Computed values

RaPtPoO₆ in P312 was studied in HSE06, where its computed E_gap equals 2.3 eV.
SrZn₂Ge₂ in C2/m was studied in r²SCAN, where its mean Sr Bader volume equals 18.9 Å^3, its mean Zn Bader volume equals 16.6 Å^3 and its mean Ge Bader volume equals 24.6 Å^3.